Calculated properties

HSEsol run on MgS (space group P3m1, no. 156) finished: computed max. energy gap near E_F = 4.383 eV, computed energy gap between occupied and unoccupied states = 4.383 eV